DFT results

At the PBEsol on HSE06 geometries level, B on the N site in cubic boron nitride (charge +1, spin 1/2, about Cs symmetry, nucleus: B with 3 B at 1.60 to 1.73 Å, part of the defect and with the most spin) (remark: the ground state is unsure) shows an isotropic ¹¹B hyperfine coupling constant of 12.3 MHz, a ¹¹B anisotropic hyperfine constant b (A∥ = a + 2b) of 31.8 MHz and a net spin within the atom's Voronoi cell of 0.327 electrons.